Simulation summary

Calculations on hexamethyldisilazane adsorbed on bare (0001) face of ruthenium (1.01 nm² periodic slab model) with transition-state theory on r²SCAN+rVV10 yield a molecular desorption activation energy from the local Arrhenius slope at 250 °C of 1.04 eV, a log10 of the pre-exponential factor for molecular desorption in s⁻¹ at 250 °C of 17.5, a log10[k_des,mol (s⁻¹)] at 150 °C of 5.1, a log10[k_des,mol (s⁻¹)] at 250 °C of 7.5, a log10[k_des,mol (s⁻¹)] at 350 °C of 9.1 and a log10[k_des,mol (s⁻¹)] at 450 °C of 10.2.
Calculations on (1,3-cyclohexadiene)(p-cymene)ruthenium adsorbed on a full inhibitor layer of (dimethylamino)trimethylsilane (bound by SiMe3(NMe2) + H* → SiC3H9* + C2H7N; 2.8 per nm²), less one molecule per cell, on amorphous SiO2 with 4.1 OH per 100 Å² of surface (1.45 nm² periodic slab model) with transition-state theory on rev-vdW-DF2//r²SCAN+rVV10 (remark: not checked against measurements; one patch of a glass that a learned potential made; the slab has a lower form; with estimated vibrations) yield a molecular desorption activation energy from the local Arrhenius slope at 250 °C of 0.67 eV, a log10[k_des,mol (s⁻¹)] at 150 °C of 10.9 and a log10[k_des,mol (s⁻¹)] at 250 °C of 12.4.
With transition-state theory on ωB97M-V//r²SCAN+rVV10, we obtain for bis(ethylcyclopentadienyl)ruthenium adsorbed on a full inhibitor layer of butanoic acid (bound by nPrCOOH + NH2* → C4H7O2* + NH3; 4.3 per nm²), less one molecule per cell, on a-Si3N4 surface bearing 4.3 NH2 groups and 4.3 NH groups per nm² (1.16 nm² periodic slab model) (remark: not checked against measurements; one patch of a glass that a learned potential made; the slab has a lower form; with estimated vibrations) a molecular desorption activation energy from the local Arrhenius slope at 250 °C of 0.81 eV, a log10[k_des,mol (s⁻¹)] at 150 °C of 8.5, a log10[k_des,mol (s⁻¹)] at 250 °C of 10.4 and a log10[k_des,mol (s⁻¹)] at 350 °C of 11.6.
With transition-state theory on r²SCAN+rVV10, we obtain for tetrakis(tert-butoxo)hafnium adsorbed on a full inhibitor layer of acetylacetone (enol) (bound by Hacac + OH* → C5H7O2* + H2O; 3.3 per nm²) on amorphous HfO2 with 6.7 OH per nm² (1.19 nm² cell) (remark: not checked against measurements; crowded by its periodic images; one patch of a glass that a learned potential made; with estimated vibrations) a molecular desorption activation energy from the local Arrhenius slope at 250 °C of 0.90 eV, a log10 of the pre-exponential factor for molecular desorption in s⁻¹ at 250 °C of 20.8, a log10[k_des,mol (s⁻¹)] at 150 °C of 10.1 and a log10[k_des,mol (s⁻¹)] at 250 °C of 12.1.